Computed values

Crystal & Space group & Case & Method & Remark & Isotropic ²⁹Si hyperfine coupling a [MHz] & Axial ²⁹Si hyperfine coupling b (A∥ = a + 2b) [MHz] \\
\hline
c-Si & - & Al-vacancy complex, charge -2, spin 1/2, about C2h symmetry, nucleus: Si with 4 Si at 2.34 to 2.37 Å, 2.36 Å from the atom with the most spin, mean of 4 alike & HSE06 hybrid DFT & the isotropic part lacks core polarization & -3.15 & -2.72 \\
α-quartz SiO$_{2}$ & P3$_{2}$21, no. 154 & pair made of a P substitutional on Si and F in an interstitial position, charge +1, spin 1/2, about C1 symmetry, nucleus: Si with 4 O at 1.62 to 1.88 Å and 1 F at 1.64 Å, 1.88 Å from the atom with the most spin & r2SCAN on HSE06 geometries & HSE06, which gave the structure, may spread the hole too far; the isotropic part lacks core polarization & 15.9 & -0.37 \\
4H-SiC & P6$_{3}$mc, no. 186 & pair made of C on the Si site and a Si vacancy defect, 4H polytype, charge -3, spin 1/2, on the hexagonal site of Si and the quasi-cubic site of Si, about Cs symmetry, nucleus: Si with 4 C at 1.86 to 1.92 Å, 1.88 Å from the atom with the most spin, mean of 2 alike & r2SCAN on HSE06 geometries & the isotropic part lacks core polarization & 38.8 & 1.14 \\
beta-Si3N4 & P63/m & vacancy of N, charge -2, spin 1/2, on the N site with 3 Si at a mean 1.74 Å, about Cs symmetry, nucleus: Si with 3 N at 1.79 to 1.82 Å and 1 Si at 2.47 Å, 2.47 Å from the atom with the most spin, mean of 2 alike & r2SCAN on HSE06 geometries & the isotropic part lacks core polarization & -77.5 & -16.5 \\